Simulation summary

Q: What does r2SCAN give for the P–vacancy complex (P_Si–V_N) in β-Si3N4 (P63/m, #176) (3-coordinate N site, mean N–Si bond length 1.74 Å, spin-only moments 1 μB (charge +1) and 0 μB (charge 0)) (remark: one charge is never the lowest (negative U); such values missed their lab check)?
A: The E(q = +1, R_eq of q = 0) − E(q = +1, R_eq of q = +1) is 0.81 eV, the HR factor, q = +1, starting at the q = 0 geometry is 16, the ħΩ (charge +1, +1/0 configuration coordinate) is 43 meV, the E(q = 0, R_eq of q = +1) − E(q = 0, R_eq of q = 0) is 0.95 eV, the HR factor, q = 0, starting at the q = +1 geometry is 16 and the ħΩ (charge 0, +1/0 configuration coordinate) is 52 meV.

Task: estimate the r2SCAN result for interstitial Al in wurtzite AlN (P63mc) (net spin 1 μB at charge 0 and 0 μB at charge -1, in a metastable form at charge 0) (remark: such values missed their lab check).
Answer: E(q = 0, R_eq of q = -1) − E(q = 0, R_eq of q = 0) 0.99 eV, HR factor, q = 0, starting at the q = -1 geometry 33, ħΩ (charge 0, 0/-1 configuration coordinate) 25 meV, E(q = -1, R_eq of q = 0) − E(q = -1, R_eq of q = -1) 0.89 eV, HR factor, q = -1, starting at the q = 0 geometry 28 and ħΩ (charge -1, 0/-1 configuration coordinate) 26 meV

Task: estimate the DD-r2SCAN result for Si-site Ir (Ir_Si) in 3C-SiC (total spin moment of 0 μB in the +1 charge state and 1 μB in the 0 charge state) (remark: such values missed their lab check).
Answer: E(q = +1, R_eq of q = 0) − E(q = +1, R_eq of q = +1) 0.31 eV, HR factor, q = +1, starting at the q = 0 geometry 4.3, ħΩ (charge +1, +1/0 configuration coordinate) 62 meV, E(q = 0, R_eq of q = +1) − E(q = 0, R_eq of q = 0) 0.28 eV, HR factor, q = 0, starting at the q = +1 geometry 3.8 and ħΩ (charge 0, +1/0 configuration coordinate) 63 meV

Q: What does r2SCAN give for Ca-site Y (Y_Ca) in fluorite CaF2 (N↑ − N↓ equivalent to 1 μB at q = 0 and 0 μB at q = -1, higher-lying local minimum at q = 0) (remark: one charge is never the lowest (negative U); such values missed their lab check)?
A: The E(q = 0, R_eq of q = -1) − E(q = 0, R_eq of q = 0) is 1.33 eV, the HR factor, q = 0, starting at the q = -1 geometry is 34, the ħΩ (charge 0, 0/-1 configuration coordinate) is 31 meV, the E(q = -1, R_eq of q = 0) − E(q = -1, R_eq of q = -1) is 1.22 eV, the HR factor, q = -1, starting at the q = 0 geometry is 30 and the ħΩ (charge -1, 0/-1 configuration coordinate) is 31 meV.

Q: What does HISS give for the F–Hf complex (F_O–Hf_Si) in α-quartz SiO2 (N↑ − N↓ equivalent to 0 μB at q = +1 and 1 μB at q = 0, higher-lying local minimum at q = 0) (remark: it has rearranged away from the named sites; one charge is never the lowest (negative U); such values missed their lab check)?
A: The E(q = +1, R_eq of q = 0) − E(q = +1, R_eq of q = +1) is 2.07 eV and the E(q = 0, R_eq of q = +1) − E(q = 0, R_eq of q = 0) is 1.76 eV.

Q: What does HISS give for Zr-site Ag (Ag_Zr) in monoclinic ZrO2 (total spin moment of 1 μB in the 0 charge state and 0 μB in the -1 charge state) (remark: one charge is never the lowest (negative U); the same atoms are lower as another defect; such values missed their lab check)?
A: The E(q = 0, R_eq of q = -1) − E(q = 0, R_eq of q = 0) is 1.48 eV, the HR factor, q = 0, starting at the q = -1 geometry is 37, the ħΩ (charge 0, 0/-1 configuration coordinate) is 36 meV, the E(q = -1, R_eq of q = 0) − E(q = -1, R_eq of q = -1) is 1.57 eV, the HR factor, q = -1, starting at the q = 0 geometry is 37 and the ħΩ (charge -1, 0/-1 configuration coordinate) is 38 meV.

Q: What does HISS give for In-site Zn (Zn_In) in c-In2O3 (6-coordinate In site, mean In–O bond length 2.19 Å, spin-only moments 2 μB (charge +1) and 1 μB (charge 0)) (remark: the same atoms are lower as another defect; such values missed their lab check)?
A: The E(q = +1, R_eq of q = 0) − E(q = +1, R_eq of q = +1) is 1.09 eV, the HR factor, q = +1, starting at the q = 0 geometry is 35, the ħΩ (charge +1, +1/0 configuration coordinate) is 27 meV, the E(q = 0, R_eq of q = +1) − E(q = 0, R_eq of q = 0) is 1.35 eV, the HR factor, q = 0, starting at the q = +1 geometry is 41 and the ħΩ (charge 0, +1/0 configuration coordinate) is 30 meV.

Task: estimate the HISS result for interstitial N in HfZrO4 (Pc) (net spin 0 μB at charge +5 and 1 μB at charge +4, in a metastable form at charge +5) (remark: a lower electronic state was found; one charge is never the lowest (negative U); an unsure charge correction; a lower structure may be missing; such values missed their lab check).
Answer: E(q = +5, R_eq of q = +4) − E(q = +5, R_eq of q = +5) 1.81 eV, HR factor, q = +5, starting at the q = +4 geometry 46, ħΩ (charge +5, +5/+4 configuration coordinate) 36 meV, E(q = +4, R_eq of q = +5) − E(q = +4, R_eq of q = +4) 1.69 eV, HR factor, q = +4, starting at the q = +5 geometry 42 and ħΩ (charge +4, +5/+4 configuration coordinate) 37 meV

Q: What does r2SCAN give for O-site C (C_O) in rutile SnO2 (N↑ − N↓ equivalent to 1 μB at q = +5 and 0 μB at q = +4, higher-lying local minimum at q = +4) (remark: it has rearranged away from the named sites; one charge is never the lowest (negative U); the same atoms are lower as another defect; an unsure charge correction; such values missed their lab check)?
A: The E(q = +5, R_eq of q = +4) − E(q = +5, R_eq of q = +5) is 0.87 eV, the HR factor, q = +5, starting at the q = +4 geometry is 43, the ħΩ (charge +5, +5/+4 configuration coordinate) is 15 meV and the ħΩ (charge +4, +5/+4 configuration coordinate) is 16 meV.

Task: estimate the HSE06 result for the F–H complex (F_O–H_i) in alpha-Al2O3 (N↑ − N↓ equivalent to 0 μB at q = +2 and 1 μB at q = +1, higher-lying local minimum at q = +2) (remark: one charge is never the lowest (negative U); the pair isn't bound at some charges; such values missed their lab check).
Answer: E(q = +2, R_eq of q = +1) − E(q = +2, R_eq of q = +2) 4.53 eV

Q: What does HSE06 give for Zn-site Re (Re_Zn) in wurtzite ZnO (P63mc, #186) (total spin moment of 2 μB in the +3 charge state and 3 μB in the +2 charge state) (remark: from an extrapolated curve; such values missed their lab check)?
A: The E(q = +2, R_eq of q = +3) − E(q = +2, R_eq of q = +2) is 1.20 eV and the HR factor, q = +2, starting at the q = +3 geometry is 41.

Task: estimate the r2SCAN result for Ti-site Fe (Fe_Ti) in rutile (TiO2) (total spin moment of 4 μB in the 0 charge state and 5 μB in the -1 charge state) (remark: depends on the cell's size; such values missed their lab check).
Answer: E(q = 0, R_eq of q = -1) − E(q = 0, R_eq of q = 0) 0.89 eV, HR factor, q = 0, starting at the q = -1 geometry 18, ħΩ (charge 0, 0/-1 configuration coordinate) 43 meV, E(q = -1, R_eq of q = 0) − E(q = -1, R_eq of q = -1) 1.14 eV, HR factor, q = -1, starting at the q = 0 geometry 23 and ħΩ (charge -1, 0/-1 configuration coordinate) 44 meV

Task: estimate the DD-r2SCAN result for Zn on Ga's site next to interstitial H in β-Ga2O3 (C2/m) (on the Ga site with 4 O neighbours at a mean 1.84 Å, net spin 1 μB at charge +1 and 0 μB at charge 0) (remark: such values missed their lab check).
Answer: E(q = +1, R_eq of q = 0) − E(q = +1, R_eq of q = +1) 1.19 eV, HR factor, q = +1, starting at the q = 0 geometry 31, ħΩ (charge +1, +1/0 configuration coordinate) 32 meV, E(q = 0, R_eq of q = +1) − E(q = 0, R_eq of q = 0) 1.44 eV, HR factor, q = 0, starting at the q = +1 geometry 34 and ħΩ (charge 0, +1/0 configuration coordinate) 38 meV

Q: What does HSE06 give for a substitutional copper impurity at the boron site in c-boron nitride (spin magnetic moments of 2 and 1 μB in charge states 0 and -1, respectively, metastable in charge state 0) (remark: such values missed their lab check)?
A: The E(q = 0, R_eq of q = -1) − E(q = 0, R_eq of q = 0) is 0.38 eV, the HR factor, q = 0, starting at the q = -1 geometry is 4.8, the ħΩ (charge 0, 0/-1 configuration coordinate) is 59 meV, the E(q = -1, R_eq of q = 0) − E(q = -1, R_eq of q = -1) is 0.41 eV, the HR factor, q = -1, starting at the q = 0 geometry is 5.2 and the ħΩ (charge -1, 0/-1 configuration coordinate) is 61 meV.

Task: estimate the DD-r2SCAN result for the Ga–vacancy complex (Ga_Zn–V_In) in InGaZnO4 (P2/m, #10) (with an ordered cation distribution, In sublattice site surrounded by 6 O at 2.19 Å on average, net spin moment 1 μB when the charge is -1 and 0 μB when it is -2) (remark: such values missed their lab check).
Answer: E(q = -1, R_eq of q = -2) − E(q = -1, R_eq of q = -1) 1.18 eV, HR factor, q = -1, starting at the q = -2 geometry 37, ħΩ (charge -1, -1/-2 configuration coordinate) 28 meV, E(q = -2, R_eq of q = -1) − E(q = -2, R_eq of q = -2) 1.30 eV, HR factor, q = -2, starting at the q = -1 geometry 35 and ħΩ (charge -2, -1/-2 configuration coordinate) 33 meV

Q: What does r2SCAN give for the P–H complex (P_N–H_i) in wurtzite GaN (N↑ − N↓ equivalent to 1 μB at q = 0 and 0 μB at q = -1, higher-lying local minimum at q = -1) (remark: one charge is never the lowest (negative U); such values missed their lab check)?
A: The E(q = 0, R_eq of q = -1) − E(q = 0, R_eq of q = 0) is 0.91 eV, the HR factor, q = 0, starting at the q = -1 geometry is 21, the ħΩ (charge 0, 0/-1 configuration coordinate) is 39 meV, the E(q = -1, R_eq of q = 0) − E(q = -1, R_eq of q = -1) is 1.26 eV, the HR factor, q = -1, starting at the q = 0 geometry is 24 and the ħΩ (charge -1, 0/-1 configuration coordinate) is 51 meV.

Task: estimate the DD-r2SCAN result for the C–Si complex (C_O–Si_Hf) in m-HfO2 (4-coordinate O site, mean O–Hf bond length 2.20 Å, spin-only moments 0 μB (charge 0) and 1 μB (charge -1)) (remark: it has rearranged away from the named sites; one charge is never the lowest (negative U); a lower electronic state was found; such values missed their lab check).
Answer: E(q = 0, R_eq of q = -1) − E(q = 0, R_eq of q = 0) 2.08 eV and E(q = -1, R_eq of q = 0) − E(q = -1, R_eq of q = -1) 2.86 eV

Task: estimate the r2SCAN result for Si on As's site next to a vacancy of As in zinc-blende GaAs (F-43m) (net spin 0 μB at charge +2 and 1 μB at charge +1) (remark: one charge is never the lowest (negative U); such values missed their lab check).
Answer: E(q = +2, R_eq of q = +1) − E(q = +2, R_eq of q = +2) 0.47 eV, HR factor, q = +2, starting at the q = +1 geometry 38, ħΩ (charge +2, +2/+1 configuration coordinate) 12 meV, E(q = +1, R_eq of q = +2) − E(q = +1, R_eq of q = +1) 0.33 eV, HR factor, q = +1, starting at the q = +2 geometry 29 and ħΩ (charge +1, +2/+1 configuration coordinate) 11 meV

Q: What does HISS give for the Sb–Si complex (Sb_Si–Si_i) in diamond cubic Si (Fd-3m, #227) (total spin moment of 1 μB in the +2 charge state and 0 μB in the +1 charge state) (remark: it has rearranged away from the named sites; the pair isn't bound at some charges; such values missed their lab check)?
A: The E(q = +2, R_eq of q = +1) − E(q = +2, R_eq of q = +2) is 0.22 eV, the HR factor, q = +2, starting at the q = +1 geometry is 11, the ħΩ (charge +2, +2/+1 configuration coordinate) is 21 meV, the E(q = +1, R_eq of q = +2) − E(q = +1, R_eq of q = +1) is 0.19 eV, the HR factor, q = +1, starting at the q = +2 geometry is 10 and the ħΩ (charge +1, +2/+1 configuration coordinate) is 19 meV.

Task: estimate the r2SCAN result for Mg-site Hf (Hf_Mg) in MgO (Fm-3m, #225) (total spin moment of 1 μB in the +1 charge state and 2 μB in the 0 charge state) (remark: such values missed their lab check).
Answer: E(q = +1, R_eq of q = 0) − E(q = +1, R_eq of q = +1) 1.21 eV, HR factor, q = +1, starting at the q = 0 geometry 19, ħΩ (charge +1, +1/0 configuration coordinate) 56 meV, ħΩ (charge 0, +1/0 configuration coordinate) 58 meV and full width at half maximum of the emission band at 0 K for hole capture at charge 0 0.67 eV

Q: What does HISS give for Si-site Au (Au_Si) in zincblende Si0.5Ge0.5 (F-43m, #216) (ordered compound, not a random alloy, M_tot(q = -1) = 0 μB, M_tot(q = -2) = 1 μB) (remark: the spin is unsure; the same atoms are lower as another defect; such values missed their lab check)?
A: The E(q = -1, R_eq of q = -2) − E(q = -1, R_eq of q = -1) is 0.12 eV, the HR factor, q = -1, starting at the q = -2 geometry is 7.4, the ħΩ (charge -1, -1/-2 configuration coordinate) is 16 meV, the E(q = -2, R_eq of q = -1) − E(q = -2, R_eq of q = -2) is 0.11 eV, the HR factor, q = -2, starting at the q = -1 geometry is 7.3 and the ħΩ (charge -2, -1/-2 configuration coordinate) is 15 meV.

Q: What does DD-r2SCAN give for La-site Ni (Ni_La) in A-La2O3 (N↑ − N↓ equivalent to 2 μB at q = -1 and 1 μB at q = -2, higher-lying local minimum at q = -1) (remark: it has rearranged away from the named sites; such values missed their lab check)?
A: The E(q = -1, R_eq of q = -2) − E(q = -1, R_eq of q = -1) is 1.22 eV, the HR factor, q = -1, starting at the q = -2 geometry is 47, the ħΩ (charge -1, -1/-2 configuration coordinate) is 22 meV, the E(q = -2, R_eq of q = -1) − E(q = -2, R_eq of q = -2) is 1.26 eV, the HR factor, q = -2, starting at the q = -1 geometry is 43 and the ħΩ (charge -2, -1/-2 configuration coordinate) is 25 meV.

Task: estimate the HISS result for a vacancy of Te in ZnTe (F-43m) (net spin 0 μB at charge +2 and 1 μB at charge +1) (remark: one charge is never the lowest (negative U); such values missed their lab check).
Answer: E(q = +2, R_eq of q = +1) − E(q = +2, R_eq of q = +2) 0.99 eV and E(q = +1, R_eq of q = +2) − E(q = +1, R_eq of q = +1) 0.56 eV

Task: estimate the DD-r2SCAN result for Te-site F (F_Te) in zincblende CdTe (total spin moment of 1 μB in the 0 charge state and 0 μB in the -1 charge state) (remark: one charge is never the lowest (negative U); it has rearranged away from the named sites; such values missed their lab check).
Answer: E(q = 0, R_eq of q = -1) − E(q = 0, R_eq of q = 0) 0.53 eV and E(q = -1, R_eq of q = 0) − E(q = -1, R_eq of q = -1) 0.74 eV